At the DFT-HSE06 level, SrCaSe2 in R-3m, rhombohedral shows a high-frequency dielectric constant ε_∞ of 4.84, a n of 2.20, an optical birefringence of 0.001, a sub-gap reflectivity R of 0.141 and an optical polarizability of 15.0 Å³ per formula unit.
At the DFT-HSE06 level, Ag2ScInS4 in I-4 shows a high-frequency dielectric constant ε_∞ of 5.46, a n of 2.34, an optical birefringence of 0.008, a sub-gap reflectivity R of 0.161 and an optical polarizability of 27.9 Å³ per formula unit.
According to DFT-r2SCAN, LiY(CN2)2 in Pbcn, orthorhombic (remark: has imaginary modes) has a high-frequency dielectric constant ε_∞ of 3.61, a n of 1.90, an optical birefringence of 0.567, a sub-gap reflectivity R of 0.096, an optical polarizability of 11.6 Å³ per formula unit and a wavenumber of the highest-lying longitudinal polar phonon of 2251 1/cm.
According to DFT-HSE06, BaMgCo2F8 in P-1, triclinic has a high-frequency dielectric constant ε_∞ of 2.19, a n of 1.48, an optical birefringence of 0.061, a sub-gap reflectivity R of 0.037 and an optical polarizability of 11.5 Å³ per formula unit.
According to DFT-HSE06, Ba2Te3O8 in C2/c, monoclinic has a high-frequency dielectric constant ε_∞ of 2.69, a n of 1.64, an optical birefringence of 0.175, a sub-gap reflectivity R of 0.059 and an optical polarizability of 27.1 Å³ per formula unit.
At the DFT-HSE06 level, K2C2O4·H2O in C2/c, monoclinic shows a high-frequency dielectric constant ε_∞ of 2.22, a n of 1.49, an optical birefringence of 0.110, a sub-gap reflectivity R of 0.039 and an optical polarizability of 9.61 Å³ per formula unit.
According to r2SCAN and r2SCAN+rVV10, Mg2In2Se4S in P-3m1 has a high-frequency dielectric constant ε_∞ of 6.04, an ionic dielectric constant of 6.66, a n of 2.46, an optical birefringence of 0.066, a sub-gap reflectivity R of 0.178 and an optical polarizability of 33.4 Å³ per formula unit.
According to DFT-r2SCAN, Ba2Ta2O7 in C2/m, monoclinic has a high-frequency dielectric constant ε_∞ of 2.99, an ionic dielectric constant of 4.32, a n of 1.73, an optical birefringence of 0.024, a sub-gap reflectivity R of 0.071 and an optical polarizability of 21.4 Å³ per formula unit.
At the DFT-HSE06 level, orthorhombic BeSiN2 shows a high-frequency dielectric constant ε_∞ of 4.23, a n of 2.06, an optical birefringence of 0.040, a sub-gap reflectivity R of 0.120 and an optical polarizability of 4.13 Å³ per formula unit.
According to DFT-HSE06, BaSnF6 in R-3, rhombohedral has a high-frequency dielectric constant ε_∞ of 2.26, a n of 1.50, an optical birefringence of 0.028, a sub-gap reflectivity R of 0.041 and an optical polarizability of 8.28 Å³ per formula unit.
According to DFT-HSE06, Ba6Lu2W3O18 in R-3m has a high-frequency dielectric constant ε_∞ of 4.17, a n of 2.04, an optical birefringence of 0.050, a sub-gap reflectivity R of 0.117 and an optical polarizability of 51.8 Å³ per formula unit.
At the r2SCAN and r2SCAN+rVV10 level, Ba3OSe2 in C2/c shows a high-frequency dielectric constant ε_∞ of 4.48, an ionic dielectric constant of 9.70, a n of 2.12, an optical birefringence of 0.032, a sub-gap reflectivity R of 0.128 and an optical polarizability of 25.0 Å³ per formula unit.